## HfSiO$_{4}$ in I4$_{1}$/amd, No. 141, substitutional Mn on the Si site (Mn$_{Si}$)
r²SCAN with HSE06 band edges results
remark: such peaks were too low in GaN; this method missed its lab check on levels
emission peak if radiative (electron capture at charge 0): 2.44 eV

## bilayer of a-ZrO$_{2}$ on top of a-Al$_{2}$O$_{3}$, Zr atom (bonded to 5 O at 2.00 to 2.13 Å; 2.4 Å from the defect's centre; 0.4 Å into the amorphous ZrO2 from the interface) at an O vacancy (charge 0; 2.0 Å into the amorphous Al2O3 from the interface) in a stack
PBEsol ΔSCF on HSE06 geometries results
remark: atoms' shifts narrowly missed their lab check; one small model of the interface
core-level Zr 3d binding-energy shift (relative to the mean line inside the amorphous ZrO2 without the defect): -0.36 eV
initial-state part of the Zr 3d shift (relative to the mean line inside the amorphous ZrO2 without the defect): -0.32 eV
final-state (screening) part of the Zr 3d shift (relative to the mean line inside the amorphous ZrO2 without the defect): -0.04 eV

## amorphous Ga-Zn oxide (Ga:Zn = 2:1), O atom (bonded to 2 Ga and 1 Zn; 3.44 Å from the defect) at interstitial H (charge -1; as H on metal; nearest metals Ga at 1.5 Å, Zn at 2.2 Å, Ga at 2.7 Å, Ga at 3.2 Å and Zn at 3.7 Å)
HSE06 on r²SCAN geometries results
remark: such values missed their lab check; a learned potential made the glass; usually not the lowest form at this charge
quadrupole coupling C_Q of ¹⁷O: 5.57 MHz

## bixbyite In2O3 in Ia-3, Mo on In's site next to interstitial O, charge 0, spin 1/2, on the In site with 6 O at a mean 2.19 Å, about C1 symmetry, nucleus: In with 6 O at 2.13 to 2.31 Å, 3.31 Å from the atom with the most spin
DD-PBE0 on HSE06 geometries results
quadrupole coupling eQVzz/h of ¹¹⁵In: 187 MHz
net spin on the atom (in its Voronoi cell): 0.009 electrons

## dissociation of adsorbed N$_{2}$H$_{4}$ into adsorbed NH$_{2}$NH and H on Br-precovered Mo(321) (6.3 Br atoms per nm²), supercell area of 1.11 nm²
harmonic transition-state theory on optB88-vdW//rev-vdW-DF2 results
remark: the same calculation in rev-vdW-DF2 missed its lab check on clean surfaces' barriers; the barrier may be too high, as the path starts above the reactants' lowest state; any barrier to entering the layer is left out
log10 of the reaction probability per collision from the gas (300 °C, if the layer doesn't block it): 0.0

## clean (110) surface of Ta, reaction MoCl4* → MoCl3* + Cl* (further dissociation; following MoCl5 → MoCl4* + Cl*; the grafted Mo is bonded to four Ta of the surface), 1.23 nm² supercell
r²SCAN+rVV10 results
remark: not checked against measurements; a lower path may exist; other bonds change too; the starting surface has a lower form
reverse barrier: 0.43 eV

## baddeleyite (ZrO$_{2}$), substitutional B on the Zr site (B$_{Zr}$)
r²SCAN results
remark: this charge state isn't settled
distance from the B atom to its nearest neighbour, O (charge +2): 1.37 Å
displacement of the B atom from the lattice site (charge +2): 1.35 Å

## conversion of adsorbed HCOOH to adsorbed CHOH plus adsorbed oxygen on Ru(0001) covered beforehand by 1.3 DMPD per nm², 1.59 nm² cell, dmpd: 2,4-dimethylpentadienyl
r²SCAN+rVV10//rev-vdW-DF2 results
remark: the same calculation in rev-vdW-DF2 missed its lab check on clean surfaces' barriers; any barrier to entering the layer is left out
energy of the transition state relative to the gas-phase reactant: -0.29 eV

## Ti_Pd substitutional defect in amorphous Pd$_{80}$Si$_{20}$, mean across local environments, one per site
r²SCAN results
remark: not checked against measurements; a learned potential made the glass; sites were chosen for an easy hop of the host's atom
binding energy to a neighbouring Pd vacancy (positive if they attract): -0.12 eV
barrier to hop into a neighbouring Pd vacancy: 0.40 eV

## gaseous NbI4, name: niobium tetraiodide
binary-encounter-Bethe (BEB) theory on G0W0 levels//ωB97X-D3(BJ) results
remark: not checked against measurements
peak total electron-impact ionization cross section: 27.5 Å²
electron energy at the peak of the ionization cross section: 54 eV

## HfO2 in Pca21, Si on Hf's site next to Ti on Hf's site, charge +1, spin 1/2, about C1 symmetry, nucleus: Si with 6 O at 1.77 to 1.86 Å, part of the defect, 1.83 Å from the atom with the most spin
r²SCAN on HSE06 geometries results
remark: a lower, rearranged state exists; the electron may be partly the host's own; the isotropic part lacks core polarization
isotropic ²⁹Si hyperfine coupling a: 25.8 MHz
axial ²⁹Si hyperfine coupling b (A∥ = a + 2b): -0.22 MHz

## amorphous In-Ga oxide (In:Ga = 3:1), hydroxyl's O at interstitial H (charge +1)
r²SCAN with a full core hole results
remark: such values missed their lab check; a learned potential made the glass; some sites aren't minima in HSE06; some sites include a lasting rearrangement of the glass
shift of the onset of the O K-edge absorption (relative to the same atom without the defect, mean over the 9 sites where it's bonded to 2 In and 1 Ga): 1.94 eV
shift of the onset of the O K-edge absorption (relative to the same atom without the defect, mean over the 17 sites where it's bonded to 3 In): 1.91 eV
shift of the onset of the O K-edge absorption (relative to the same atom without the defect, mean over the 3 sites where it's bonded to 1 In and 1 Ga): 1.97 eV
shift of the centroid of the O K-edge absorption (relative to the same atom without the defect, mean over 33 sites): 0.97 eV
shift of the centroid of the O K-edge absorption (relative to the same atom without the defect, lowest of 33 sites): 0.67 eV
shift of the centroid of the O K-edge absorption (relative to the same atom without the defect, highest of 33 sites): 1.50 eV

## amorphous mixed oxide of indium, gallium and zinc in the atomic proportions 10:1:1, O atom (bonded to 4 In; to 3 In without the defect; 3.32 Å from the defect) at an O vacancy holding one H (charge +1; as H on metal; the missing O was bonded to 2 In and 1 Ga; nearest metals Ga at 2.0 Å, In at 2.3 Å, In at 2.7 Å, Zn at 3.7 Å and Ga at 3.8 Å)
LAK on r²SCAN geometries results
remark: such values missed their lab check; a learned potential made the glass
quadrupole coupling C_Q of ¹⁷O: 5.20 MHz

## amorphous SiO$_{2}$ with a surface OH density of 4.1 nm⁻², C atom (bonded to 3 H and C; one of 8 alike) of intact adsorbed Hf(OiPr)4, 0.34 nm⁻² coverage
PBEsol ΔSCF on r²SCAN+rVV10 geometries results
remark: its lab check passed, but had no case like this; one small patch, and a learned potential made the glass; the surface is metastable, as it has a lower form; at best metastable, as a reacted form is lower
core-level C 1s binding energy (from the vacuum level of the adsorbate-free surface, calibrated to one measured line): 289.97 eV

## (10-10)-oriented AlN whose outermost Al atoms each carry one NH$_{2}$ and whose outermost N atoms each carry one H, O atom (in C5H7O2, which has no bond to the surface; bonded to C; accepting 3 H bonds from N; one of 2 alike) of reacted acetylacetone (enol) (split into C5H7O2 (with no bond to the surface) and H (on N)), 1.08 nm⁻² coverage
PBEsol ΔSCF on r²SCAN+rVV10 geometries results
remark: not checked against measurements; other products may be lower
core-level O 1s binding-energy shift (relative to O bonded to C in gaseous Hacac): -2.35 eV

## protonolysis reaction RuCl₄(g) + HCOOH(g) → Ru(HCOO)Cl₃(g) + HCl(g)
ωB97M-V//ωB97X-D3(BJ) results
Eckart tunneling factor at the highest transition state (100 °C, triplet path): 1
Eckart tunneling factor at the highest transition state (200 °C, triplet path): 1
Eckart tunneling factor at the highest transition state (300 °C, triplet path): 1
Eckart tunneling factor at the highest transition state (400 °C, triplet path): 1

## hexagonal La2O3 in P-3m1, Ni on La's site, net spin 2 μB at charge -1 and 1 μB at charge -2, in a metastable form at charge -2
HSE results
remark: it has rearranged away from the named sites; one vibration describes it poorly; the host also self-traps holes; such barriers missed their lab check, and real ones can be far lower
Marcus capture barrier (hole capture at charge -2): 0.70 eV

## Fe-substituted AlN in the layered hexagonal phase, kept flat, with Fe at 4.17% cation-site occupancy, 0 GPa, Al$_{46}$Fe$_{2}$N$_{48}$ quasirandom supercell, single configuration
r²SCAN+rVV10 results
effective coordination number of Al: 4.7
mean bond length of Al: 1.946 Å
effective coordination number of Fe: 4.8
mean bond length of Fe: 2.012 Å
effective coordination number of N: 4.7
mean bond length of N: 1.948 Å

## individual manganese atom adsorbed on the (111) surface of silver under an equibiaxial compressive strain of 3%
GGA-PBEsol results
remark: the same calculation in r2SCAN+rVV10 missed its lab check on metal adatoms
adsorption energy from the free atom (negative if bound): -2.142 eV

## adsorbate-free Au(111) surface, ordered monolayer of the alcohol C18H38O (R-OH → RO* + ½ H2, R = octadecyl), Γ = 3.92 molecules nm⁻², 2/cell
BEEF-vdW on rev-vdW-DF2 geometries results
remark: not checked against measurements; without the herringbone reconstruction
reaction energy per molecule (from the uncoated surface and the gas, negative if favourable): 0.07 eV
work function of the uncoated surface: 5.39 eV

## zinc-blende InP, N–H complex (N$_{P}$–H$_{i}$), charge 0, spin 1/2, about C3v symmetry, nucleus: N with 1 H at 1.03 Å and 3 In at 2.23 Å, part of the defect, 3.35 Å from the atom with the most spin
HSE results
isotropic ¹⁴N hyperfine coupling a: 55.0 MHz
axial ¹⁴N hyperfine coupling b (A∥ = a + 2b): 3.35 MHz
quadrupole coupling eQVzz/h of ¹⁴N: 0.03 MHz
net spin on the atom (in its Voronoi cell): 0.062 electrons
net s spin on the atom (in its PAW sphere): 0.018 electrons
net p spin on the atom (in its PAW sphere): 0.038 electrons

## amorphous ternary oxide containing gallium and zinc in a mole ratio of 5 to 1, O atom (neighbours Ga at 1.86 Å (which has 4 O), Ga at 1.90 Å (3 O), Ga at 1.92 Å (5 O); 3.07 Å from the defect) at an O vacancy holding one H (charge 0; as H on metal; the missing O was bonded to 3 Ga and 1 Zn; nearest metals Ga at 1.6 Å, Ga at 1.9 Å, Ga at 2.0 Å, Zn at 2.6 Å and Ga at 3.5 Å)
LAK on r²SCAN geometries results
remark: not checked against measurements; a learned potential made the glass; this form is never the stable one in HSE06
isotropic ¹⁷O hyperfine coupling: -62.5 MHz
principal ¹⁷O hyperfine value (smallest in size): -48.2 MHz
principal ¹⁷O hyperfine value (middle in size): -48.9 MHz
principal ¹⁷O hyperfine value (largest in size): -90.3 MHz

## Ga DB backed by three As atoms near the GaAs(110)/HfO$_{2}$ interface, 1.0 Å into the GaAs from interface 2, the lower (110) face of GaAs against HfO2, total charge 0, reaction: Ga• + HCl → Ga-Cl + H
r²SCAN results
remark: one path at one site in one model; the released atom ends up bonded, not free; not checked against measurements
forward barrier: 0.18 eV
reverse barrier: 1.26 eV
reaction energy (final less initial state): -1.08 eV

## InAl$_{3}$P$_{4}$ in P-43m, No. 215, substitutional Ru on the Al site (Ru$_{Al}$), atomically ordered alloy
DD-RSH-CAM results
emission width at 300 K (electron capture at charge +1): 0.28 eV

## amorphous ternary oxide containing indium and gallium in a mole ratio of 1 to 5, Ga atom (bonded to 5 O; 3.79 Å from the defect) at an O vacancy holding one H (charge -1; as H on metal; the missing O was bonded to 1 In and 2 Ga; nearest metals Ga at 1.6 Å, Ga at 2.0 Å, In at 2.2 Å, Ga at 3.3 Å and Ga at 3.3 Å)
r²SCAN results
remark: not checked against measurements; a learned potential made the glass; metals trap two of the electrons, and in HSE06 such forms are almost never as stable as charge +1; without the cell's charged background, about 0.2 eV higher per unit of positive charge; with the core hole its sign may differ
initial-state Ga 1s binding-energy shift (relative to its element's mean in the defect-free film): 0.09 eV
initial-state Ga 1s binding-energy shift (relative to the same atom without the defect): -0.15 eV

## TiSi in Pnma, No. 62, Os solute, Δμ$_{i}$ ≤ 0 and vacancy E$_{f}$ ≥ 0 as the only bounds on the rich limits, no limits from other compounds
RPBE on r²SCAN geometries results
remark: the same calculation in r2SCAN missed its lab check
equilibrium activation energy of diffusion by Ti vacancies, from its most stable site (Ti-rich): 7.57 eV
equilibrium activation energy of diffusion by Ti vacancies, from its most stable site (Si-rich): 4.21 eV

## clean Al(110) surface after addition of 1.1 O/nm², recoil ejection of O from the surface, single recoil event of 9.075 eV, outermost O knocked outward at 0° to the surface normal, 3 O-Al bonds to the substrate, 0.90 nm² supercell at 0 K
r²SCAN molecular dynamics results
magnetic moment within the O's atomic spheres (at 64.16 fs): 1.27 μB
magnetic moment within the O's atomic spheres (at 82.97 fs): 1.31 μB

## Ge(111), with one H on each top Ge atom, etch step (*Ge)GeHCl2 → *GeCl + GeHCl(g) (GeHCl leaving), 1.25 nm² cell
r²SCAN+rVV10 results
remark: not checked against measurements
reaction energy (to the adsorbed products, before desorption): 1.20 eV

## Rh atom inserted into amorphous GeSe$_{2}$, q = 0, average of the lowest-energy sites of the cells
r²SCAN results
remark: a learned potential made the glass; the guest binds to a flaw of the glass in some cells; an electronic state is unsure
Bader charge of Rh: 0.11 e
net spin moment: 1 μB

## monoclinic Ga$_{2}$O$_{3}$, F–Zn complex (F$_{O}$–Zn$_{Ga}$), energetically preferred configuration in each charge state
DD-r²SCAN results
remark: the supercell may bias an open shell's anisotropy; not checked against measurements
lowest principal value of the elastic dipole (positive if it expands the crystal) (charge +1, Fermi level at the valence band top): 3.7 eV
middle principal value of the elastic dipole (positive if it expands the crystal) (charge +1, Fermi level at the valence band top): 5.9 eV
highest principal value of the elastic dipole (positive if it expands the crystal) (charge +1, Fermi level at the valence band top): 6.6 eV

## amorphous mixed oxide of indium, gallium and zinc in the atomic proportions 2:1:2, Zn atom (bonded to 4 O at 1.91 to 2.02 Å) (the 2nd highest in coupling of 3 such), quenched structure 6, no defects
LAK on r²SCAN geometries results
remark: such values missed their lab check; a learned potential made the glass
quadrupole coupling C_Q of ⁶⁷Zn: 15.8 MHz

## N on Si's site near the interface of pseudomorphic Si0.75Ge0.25 on Si(001), 7.9 Å from interface 1 on the Si$_{0.75}$Ge$_{0.25}$ side, at a site with 1 Ge and 3 Si nearest neighbours
HSE results
remark: one site in one model; this method missed its lab check; includes rebonding
vertical level above valence band of Si0.75Ge0.25 (charge +1 to 0): 0.52 eV
relaxation energy after the vertical transition (charge +1 to 0): 0.36 eV
vertical level above valence band of Si0.75Ge0.25 (charge 0 to +1): -0.12 eV
relaxation energy after the vertical transition (charge 0 to +1): 0.28 eV
mass-weighted displacement ΔQ between the charge states (+1/0): 4.7 amu^½ Å